Simulation summary

CrPSe3S(11-1) (#12), top layer Se, then Se, P and Cr | r2SCAN+rVV10 | magnetic moment within the atomic spheres of the uppermost Cr atoms: 2.78 Bohr magnetons